compound & space group & theory & result \\
\hline
orthorhombic MnVO$_{4}$ & Pnma & r²SCAN+U & density 3.88 g/cm³; energy above competing phases 3 meV/atom \\
orthorhombic Ba$_{6}$Ag$_{2}$Zn(0 2 1) surface & Fmmm & r2SCAN & work function 2.5 eV \\